Calculated properties

When an N atom (in NH2; bonded to 2 H, and to 2 Ni of the surface; one of 2 alike) of the adsorbed product of the step N2H4 → NH2* + NH2* (N2H4 dissociates at its N-N bond) on clean Ni(111) surface (adsorbate coverage of 1.20 per nm²) is calculated with r2SCAN on r2SCAN+rVV10 geometries (remark: the product may have lower forms), the N Bader charge (ground state) is -1.21 e, the final-state Bader charge of N, including the core-hole charge is -1.21 e and the Bader electrons gained by the adsorbate upon core-hole creation (overestimates the charge transfer) is 0.60. When an N atom (bonded to 2 C and Ti; one of 2 alike) of intact adsorbed Ti(NMe2)4 on clean Al(111) surface (adsorbate coverage of 0.91 per nm²) is calculated with r2SCAN on r2SCAN+rVV10 geometries (remark: partly dissociated, with a bond stretched by over 18%; the hole is probably overscreened in this small cell), the final-state Bader charge of N, including the core-hole charge is -1.17 e and the Bader electrons gained by the adsorbate upon core-hole creation (overestimates the charge transfer) is 0.77. We ran r²SCAN on a H–B defect pair (H_i–B_N) in h-BN (at the experimental lattice parameters, charge state +1) and found that its ⟨q_Bader⟩ over 2 N atoms at 2.8 Å from the defect centre is -2.20 e, its ⟨q_Bader⟩ over 2 B atoms at 2.9 Å from the defect centre is 2.23 e, its N Bader charge (one atom, 2.9 Å from the defect center) is -2.20 e, its ⟨q_Bader⟩ over 2 N atoms at 3.0 Å from the defect centre is -2.17 e, its ⟨q_Bader⟩ over 2 B atoms at 3.3 Å from the defect centre is 2.22 e and its B Bader charge (one atom, 3.4 Å from the defect center) is 2.22 e. We ran r²SCAN on a Zr–Ga defect pair (Zr_Al–Ga_Al) in Al1 N1 (defect charge of +1) and found that its N Bader charge (one atom, 4.3 Å from the defect center) is -2.41 e and its ⟨q_Bader⟩ over 4 Al atoms at 4.5 Å from the defect centre is 2.42 e. We ran r2SCAN on r2SCAN+rVV10 geometries on an N atom (in C8H25N4Zr; bonded to 2 C and Zr; one of 3 alike) of reacted Zr(NMe2)4 (turned into C8H25N4Zr (with H from the slab, on O)) on Si0.5Ge0.5(100) with Si–OH and Ge–H on every dimer, alternating sides along the dimer row (adsorbate coverage of 0.82 per nm²) (remark: one random arrangement of the alloy; other products may be lower) and found that its N Bader charge (ground state) is -1.33 e, its final-state Bader charge of N, including the core-hole charge is -1.22 e, its Bader electrons gained by the adsorbate upon core-hole creation (overestimates the charge transfer) is 0.14 and its spread of initial-state N 1s binding-energy shifts over like sites (maximum minus minimum) is 0.52 eV. We ran r2SCAN on r2SCAN+rVV10 geometries on an N atom (in C4H12NSi; bonded to 2 C and Si, and to Ta of the surface) of reacted SiMe2(NMe2)2 (split into C4H12NSi (on Ta) and C2H6N (on Ta)) on bare θ-TaN(0001), ending in Ta (adsorbate coverage of 1.12 per nm²) (remark: the surface is metastable, as it has a lower form; other products may be lower) and found that its N Bader charge (ground state) is -1.49 e, its final-state Bader charge of N, including the core-hole charge is -1.33 e and its Bader electrons gained by the adsorbate upon core-hole creation (overestimates the charge transfer) is 0.65. We ran r2SCAN on r2SCAN+rVV10 geometries on an N atom (in a molecule with no bond to the surface; bonded to 3 C) of intact adsorbed NEt3 on clean Cu(111) surface (adsorbate coverage of 1.14 per nm²) (remark: a charge-transfer final state, so the main line may lie higher) and found that its final-state Bader charge of N, including the core-hole charge is -1.17 e and its Bader electrons gained by the adsorbate upon core-hole creation (overestimates the charge transfer) is 0.44. We ran r²SCAN on N interstitial migration in hexagonal B2 Ti1 [P6/mmm, No. 191] (N in 2-fold B coordination at the rate-determining saddle point for three-dimensional diffusion) and found that its QTAIM atomic charge q(N) is -2.09 e and its QTAIM atomic basin volume of N is 9.3 Å3. When an N atom (bonded to 2 C and Zr, and to Ir of the surface; one of 2 alike) of intact adsorbed Zr(NEtMe)4 on bare Ir(111) (coverage 0.63 per nm²) is calculated with r2SCAN on r2SCAN+rVV10 geometries, the N Bader charge (ground state) is -1.13 e, the final-state Bader charge of N, including the core-hole charge is -1.15 e, the Bader electrons gained by the adsorbate upon core-hole creation (overestimates the charge transfer) is 0.66 and the spread of initial-state N 1s binding-energy shifts over like sites (maximum minus minimum) is 0.06 eV. We ran r2SCAN on r2SCAN+rVV10 geometries on an N atom (in C2H6N; bonded to 2 C, and to 2 W of the surface) of the adsorbed product of the step SiMe3(NMe2) → SiMe3* + NMe2* on W(110)-(2×1) with 0.5 ML of O in threefold hollow sites (adsorbate coverage of 0.88 per nm²) (remark: the product may have lower forms) and found that its N Bader charge (ground state) is -1.22 e, its final-state Bader charge of N, including the core-hole charge is -1.19 e and its Bader electrons gained by the adsorbate upon core-hole creation (overestimates the charge transfer) is 0.56. When Au on Si's site in β-Si3N4 [P63/m] (charge -3, atom: N with 2 Si at 1.62 Å and 1 Au at 2.46 Å, 2.5 Å from the defect) is calculated with r²SCAN, the net Bader charge on N in the ground state is -2.18 e and the change in N Bader charge relative to the perfect crystal is 0.13 e. We ran r²SCAN on Al on Si's site next to O on N's site in Si2N2O [Cmc21] (charge 0, atom: N with 2 Si at 1.69 Å and 1 Al at 1.80 Å, 1.8 Å from the defect) and found that its net Bader charge on N in the ground state is -2.31 e and its change in N Bader charge relative to the perfect crystal is 0.00 e. When an N atom (in C5H16NSi, which has no bond to the surface; bonded to H, 2 C and Si; donating an H bond to O) of reacted SiMe3(NMe2) (turned into C5H16NSi (with H from the slab, with no bond to the surface)) on non-crystalline Ta2O5 carrying 4.7 OH per nm² of surface (adsorbate coverage of 0.79 per nm²) is calculated with r2SCAN on r2SCAN+rVV10 geometries (remark: one small patch, and a learned potential made the glass; the surface is metastable, as it has a lower form; other products may be lower), the N Bader charge (ground state) is -1.46 e, the final-state Bader charge of N, including the core-hole charge is -1.33 e and the Bader electrons gained by the adsorbate upon core-hole creation (overestimates the charge transfer) is 0.11. We ran r2SCAN on r2SCAN+rVV10 geometries on a surface N atom (bonded to 3 Ga, and to O of the adsorbate; 0.1 Å below the adsorbate-free surface's top heavy atom) beside intact adsorbed O3 on clean (10-10)-oriented GaN surface (adsorbate coverage of 1.01 per nm²) (remark: at best metastable, as a reacted form is lower) and found that its N Bader charge (ground state) is -0.91 e and its final-state Bader charge of N, including the core-hole charge is -0.82 e. We ran r2SCAN on r2SCAN+rVV10 geometries on an N atom (in a molecule with no bond to the surface; bonded to 3 C; one of 2 alike) of intact adsorbed 1,3-dimethylimidazol-2-ylidene on Si(100)-(2×1):H,OH with one of each on every dimer and all OH along the same edge of the row (adsorbate coverage of 0.85 per nm²) (remark: the surface is metastable, as it has a lower form; at best metastable, as a reacted form is lower) and found that its N Bader charge (ground state) is -1.35 e. When an N atom (bonded to 2 C and Si) of intact adsorbed SiMe2(NMe2)2 on clean (110)-oriented In0.5Ga0.5As surface (adsorbate coverage of 0.69 per nm²) is calculated with r2SCAN on r2SCAN+rVV10 geometries (remark: the alloy is an ordered stand-in), the N Bader charge (ground state) is -1.60 e, the final-state Bader charge of N, including the core-hole charge is -1.34 e and the Bader electrons gained by the adsorbate upon core-hole creation (overestimates the charge transfer) is 0.11. We ran r2SCAN on r2SCAN+rVV10 geometries on an N atom (in C2H5N; bonded to 2 C, and to 2 Rh of the surface) of the adsorbed product of the step NMe2* → MeN=CH2* + H* (earlier: NMe2 is adsorbed alone) on clean Rh(111) surface (adsorbate coverage of 1.01 per nm²) (remark: the product may have lower forms) and found that its N Bader charge (ground state) is -1.06 e, its final-state Bader charge of N, including the core-hole charge is -1.11 e and its Bader electrons gained by the adsorbate upon core-hole creation (overestimates the charge transfer) is 0.85. When an N atom (in C11H24N3Zr; bonded to 2 C and Zr; accepting an H bond from O; one of 2 alike) of reacted ZrCp(NMe2)3 (turned into C11H24N3Zr (with H from the slab, on O)) on non-crystalline Al2O3 carrying 7.2 OH per nm² of surface (adsorbate coverage of 0.45 per nm²) is calculated with r2SCAN on r2SCAN+rVV10 geometries (remark: one small patch, and a learned potential made the glass; the surface is metastable, as it has a lower form; other products may be lower), the N Bader charge (ground state) is -1.27 e, the final-state Bader charge of N, including the core-hole charge is -1.20 e, the Bader electrons gained by the adsorbate upon core-hole creation (overestimates the charge transfer) is 0.11 and the spread of initial-state N 1s binding-energy shifts over like sites (maximum minus minimum) is 0.16 eV. When an N atom (bonded to 2 C and In; accepting an H bond from O) of intact adsorbed In(NMe2)3 on non-crystalline InGaZnO4 carrying 6.9 OH per nm² of surface (adsorbate coverage of 0.86 per nm²) is calculated with r2SCAN on r2SCAN+rVV10 geometries (remark: one small patch, and a learned potential made the glass; the surface is metastable, as it has a lower form), the N Bader charge (ground state) is -1.23 e, the final-state Bader charge of N, including the core-hole charge is -1.17 e and the Bader electrons gained by the adsorbate upon core-hole creation (overestimates the charge transfer) is 0.21. When an N atom (bonded to 5 Ta at 2.07 to 2.34 Å; 2.3 Å from the defect's centre; 4.0 Å into the electrode from the electrode's other outer plane) at interstitial O (3.3 Å into the electrode from the electrode's outer plane) in a stack of amorphous Al2O3 sandwiched between TaN(001) electrodes with 4.8 additional O atoms/nm² is calculated with r²SCAN (remark: one small model of the interface; the stack has a lower, rebuilt form; includes a wider rearrangement of the stack), the N Bader charge (ground state) is -1.72 e. We ran r2SCAN on r2SCAN+rVV10 geometries on an N atom (bonded to 2 C and Hf) of intact adsorbed Hf(NEtMe)4 on clean Mo(110) surface (adsorbate coverage of 0.65 per nm²) and found that its N Bader charge (ground state) is -1.30 e. We ran r2SCAN on r2SCAN+rVV10 geometries on an N atom (in C16H41HfN4; bonded to H, 2 C and Hf) of reacted Hf(NEt2)4 (turned into C16H41HfN4 (with H from the slab, on O)) on hydroxylated monoclinic HfO2(-111), with 2.3 terminal OH and 2.3 bridging OH per nm² (coverage 0.57 per nm²) (remark: other products may be lower) and found that its N Bader charge (ground state) is -1.18 e, its final-state Bader charge of N, including the core-hole charge is -1.20 e and its Bader electrons gained by the adsorbate upon core-hole creation (overestimates the charge transfer) is 0.10. We ran r2SCAN on r2SCAN+rVV10 geometries on an N atom (bonded to 2 C and Sn; one of 2 alike) of intact adsorbed Sn(NMe2)4 on pristine NiSi(010) in the Pnma setting with b as the smallest lattice parameter (adsorbate coverage of 0.44 per nm²) (remark: the thin slab distorts; the surface is metastable, as it has a lower form; at best metastable, as a reacted form is lower) and found that its N Bader charge (ground state) is -1.28 e, its final-state Bader charge of N, including the core-hole charge is -1.19 e, its Bader electrons gained by the adsorbate upon core-hole creation (overestimates the charge transfer) is 0.60 and its spread of initial-state N 1s binding-energy shifts over like sites (maximum minus minimum) is 0.11 eV. We ran r2SCAN on r2SCAN+rVV10 geometries on an N atom (bonded to 2 C and Si, and to Zr of the surface; one of 2 alike) of intact adsorbed SiH(NMe2)3 on ZrO2(-111) (monoclinic, clean surface) (adsorbate coverage of 0.75 per nm²) and found that its N Bader charge (ground state) is -1.40 e, its final-state Bader charge of N, including the core-hole charge is -1.28 e, its Bader electrons gained by the adsorbate upon core-hole creation (overestimates the charge transfer) is 0.23 and its spread of initial-state N 1s binding-energy shifts over like sites (maximum minus minimum) is 0.25 eV.